DFT results

With r2SCAN+U, we obtain for AcVO4 (P2_1/c) a shear modulus of 41 GPa and a modulus of elasticity of 109 GPa. Calculations on Cu2MoO4 (P-1) with r2SCAN+U yield a shear modulus of 23 GPa and a modulus of elasticity of 60 GPa. With r2SCAN+rVV10, we obtain for Cu3PSe2S2 (Pmn2_1) a shear modulus of 34 GPa and a modulus of elasticity of 90 GPa. With r2SCAN+U, we obtain for Cs5NiO2(O2)2 (P-1) a shear modulus of 9 GPa and a modulus of elasticity of 24 GPa. With r2SCAN, we obtain for BaPb3O (P4/nmm) a shear modulus of 8 GPa and a modulus of elasticity of 22 GPa. Calculations on TaRe2B (Pnma) with r2SCAN yield a shear modulus of 189 GPa and a modulus of elasticity of 479 GPa. With PBEsol, we obtain for Zr2H (Pn-3m) a shear modulus of 27 GPa and a modulus of elasticity of 74 GPa. Calculations on Tl2Pb2ZrTe5 (P4_1) with r2SCAN+rVV10 yield a shear modulus of 20 GPa and a modulus of elasticity of 50 GPa. With r2SCAN, we obtain for SrAuIn4 (Cmcm) a shear modulus of 24 GPa and a modulus of elasticity of 62 GPa. With PBEsol, we obtain for Nb4SeS3 (P-6m2) a shear modulus of 100 GPa and a modulus of elasticity of 253 GPa. With r2SCAN, we obtain for Ag4ZnP12 (P21) a shear modulus of 30 GPa and a modulus of elasticity of 79 GPa. With r2SCAN, we obtain for Ca5Ge2N6 (C2/m) a shear modulus of 50 GPa and a modulus of elasticity of 126 GPa. Calculations on Sn4SiTe5 (P1) with r2SCAN+rVV10 yield a shear modulus of 24 GPa and a modulus of elasticity of 57 GPa. With r2SCAN, we obtain for RaGaSi5 (Pnma) a shear modulus of 63 GPa and a modulus of elasticity of 147 GPa. With r2SCAN, we obtain for Mg2SeS (I-42d) a shear modulus of 19 GPa and a modulus of elasticity of 52 GPa. Calculations on LiBeP (P4/nmm) with r2SCAN+rVV10 yield a shear modulus of 47 GPa and a modulus of elasticity of 114 GPa.